First-principles data

Y2CoAl3 (Cm) by PET-OMat-S (machine-learned potential) -> frequency of the lowest Γ-point optical mode (negative values denote imaginary frequencies) 81.47 1/cm
GaAlAs2 (R3m) by HSE12s -> frequency of the lowest Γ-point optical mode (negative values denote imaginary frequencies) 57.83 1/cm